{"formula": "GaAlCo2Fe2Ti2", "sg": "P-4m2, tetragonal", "xc": "PBEsol", "remark": "without LO-TO splitting", "top zone-centre optical mode [cm-1]": 406}